formula & space group & system & theory & remark & result \\
\hline
rhombohedral ZrHf₂N₂ & R3̄m & - & PBEsol with spin–orbit coupling & - & ħω_p,a 2.6 eV; Drude plasma energy ħω_p in the c direction 3.5 eV \\
cubic Bi₄Sr₁₂PN₃ & Im3̄m & - & r2SCAN and r2SCAN+rVV10 & has imaginary modes & static relative permittivity 37.2 \\
monoclinic Ba₃AsN & C2/m & - & r2SCAN+rVV10 & - & energy above the convex hull 0.0 meV atom⁻¹; cohesion energy 3.98 eV atom⁻¹; mass density 5.52 g/cm^3 \\
rhombohedral K₂ZrB₂O₆ & R3̄m & at 300 K & r2SCAN & - & phonon thermal conductivity (κ_ph) 4.0 W/(m·K); isotopically pure lattice thermal conductivity 4.0 W/(m·K); lattice thermal conductivity of a polycrystal with 100 nm grains 3.3 W/(m·K); lattice thermal diffusivity α_L 1.8 mm²/s; isochoric volumetric heat capacity 2.20 MJ/(m³ K); anharmonic linewidth/frequency (heat-capacity-weighted, %) 2.9 \\
tetragonal InFe₂CuSe₄ & I4̄2m & at 300 K & r2SCAN & - & frequency below which phonons contribute 50% of κ_L 33 cm⁻¹; frequency below which phonons contribute 90% of κ_L 78 cm⁻¹ \\
orthorhombic Al₂SeO₆ & Pnnm & - & r2SCAN & - & c_V(298 K) 0.625 J/g·K \\
monoclinic Mn₂MgSi₄O₁₂ & C2 & - & r2SCAN+U and HSE06 & - & frequency of the strongest IR mode 949 cm⁻¹; IR intensity of the most intense mode 1811 km/mol; IR intensity summed over all modes 17166 km/mol; ω_LO,max 1188 cm⁻¹ \\
defect chalcopyrite zinc selenogallate & - & - & r2SCAN & - & α_e 0.411; electron polaron binding energy 12 meV; electron effective mass including polaronic renormalisation 0.18 m₀; hole–LO-phonon Fröhlich coupling α_h 0.879; polaronic binding energy of a hole 26 meV; average ħω_LO 29 meV \\
tetragonal Zn₂GeSiAs₄ & I4̄2m & - & r2SCAN & - & rms thermal displacement of As atoms parallel to c at 298 K 0.085 Å; root-mean-square displacement of arsenic perpendicular to the c axis at 298 K 0.087 Å \\
orthorhombic indium(II) sulfide (InS) & Pnnm & at 300 K & r2SCAN & - & 100 × F_cubic/F_harmonic at classical thermal displacements 19; percent 4-phonon contribution to τ⁻¹ of heat-carrying phonons 6; percentage contribution of tunneling to thermal conductivity 1 \\
trigonal TiHf₂C₃ & P3̄m1 & - & r2SCAN & - & Hf-projected mean phonon frequency 165 cm⁻¹; Ti-projected mean phonon frequency 273 cm⁻¹; C-projected mean phonon frequency 568 cm⁻¹ \\
tetragonal In₂MgGeN₄ & I4̄2m & at 600 K & r2SCAN & - & frequency at 50% cumulative lattice thermal conductivity for 100 nm grains 97 cm⁻¹; frequency at 90% cumulative lattice thermal conductivity for 100 nm grains 196 cm⁻¹ \\
zinc rhodate spinel & - & - & r2SCAN & - & average on-site force constant of Zn 142 N/m; average on-site force constant of Rh 519 N/m; average on-site force constant of O 244 N/m \\
La7ScAl8O24 & Pm-3m & - & r2SCAN & has imaginary modes; without LO-TO splitting & ω_max(Γ) 813 cm⁻¹ \\
orthorhombic WSr₂O₅ & Pnma & - & r2SCAN & has imaginary modes & clamped-ion dielectric permittivity ε(∞) 4.09; optical index n 2.02; refractive index anisotropy (Δn) 0.071; sub-gap reflectivity R 0.114; electronic part of the polarisability (α_el) 13.3 Å³ per formula unit; ω_LO,max 874 cm⁻¹ \\
hexagonal lanthanum oxysulphide & - & conduction electrons & r2SCAN with spin–orbit coupling & - & maximum PF/τ at 300 K 17 ×10¹⁰ W/(m K² s); maximum PF/τ at 600 K 39 ×10¹⁰ W/(m K² s); maximum PF/τ at 900 K 53 ×10¹⁰ W/(m K² s) \\
Li3AuS2 & Ibam & at 300 K & r2SCAN & - & frequency below which phonons contribute 50% of κ_L 33 cm⁻¹; frequency below which phonons contribute 90% of κ_L 165 cm⁻¹ \\
trigonal Bi₂Sr₂Ba & P3̄m1 & at 300 K & r2SCAN+rVV10 & - & phonon thermal conductivity (κ_ph) 1.5 W/(m·K); isotopically pure lattice thermal conductivity 1.5 W/(m·K); lattice thermal conductivity of a polycrystal with 100 nm grains 1.1 W/(m·K); lattice thermal diffusivity α_L 1.6 mm²/s; isochoric volumetric heat capacity 0.93 MJ/(m³ K); anharmonic linewidth/frequency (heat-capacity-weighted, %) 2.2 \\
Al4Sb3As & P-43m & at 300 K & r2SCAN+rVV10 & - & median mean free path Λ of thermal energy carriers 410 nm; median velocity of the phonons responsible for heat conduction 2.3 km/s; median phonon lifetime (heat-carrying modes) 140 ps \\
CuInSiS4 & I-4 & at 300 K & r2SCAN & - & a-axis phonon thermal conductivity κ_ph 6.9 W/(m·K); b-direction phonon thermal conductivity k_ph 6.9 W/(m·K); c-axis lattice thermal conductivity 9.7 W/(m·K) \\
monoclinic TiHfCa₂O₆ & P2₁/c & at 600 K & r2SCAN & - & a-axis phonon thermal conductivity κ_ph 2.5 W/(m·K); b-direction phonon thermal conductivity k_ph 2.4 W/(m·K); c-axis lattice thermal conductivity 2.4 W/(m·K) \\
orthorhombic Sn₂SrO₃ & Pcca & hole transport & HSE06 with spin–orbit coupling & - & Seebeck coefficient at 600 K and a carrier concentration of 1e+18 cm⁻³ 698 μV K⁻¹; Seebeck coefficient at 600 K and a carrier concentration of 1e+19 cm⁻³ 500 μV K⁻¹; Seebeck coefficient at 600 K and a carrier concentration of 1e+20 cm⁻³ 307 μV K⁻¹; Seebeck coefficient at 600 K and a carrier concentration of 1e+21 cm⁻³ 139 μV K⁻¹ \\
BaNiP2O7 & P-1 & at 600 K & r2SCAN+U & - & grain-interior phonon thermal conductivity parallel to a at 100 nm grain size 1.7 W/(m·K); κ_L ∥ b (within one 100 nm grain) 0.79 W/(m·K); intragranular κ_lat along the c axis (grain size 100 nm) 1.1 W/(m·K) \\
tetragonal TiGeSb & P4/nmm & - & r2SCAN & - & square root of the per-axis mean-square displacement (MSD) of Ti at 298 K 0.066 Å; square root of the per-axis mean-square displacement (MSD) of Ge at 298 K 0.072 Å; square root of the per-axis mean-square displacement (MSD) of Sb at 298 K 0.073 Å \\